Simulation summary

Compound  Symmetry  Functional  Remark  Result
In2Mg  Cmcm, #63  r2SCAN  -  minimum Mg–In interatomic distance 3.15 Å
BaSn  I41/amd  r2SCAN  metallic, and in good metals electrons carry most of the heat  B/G ratio 1.68; compressional wave velocity 3.08 km/s; S-wave velocity VS 1.77 km/s; average speed of sound 1.97 km/s; TD 171 K; theoretical minimum κL 0.31 W/(m·K)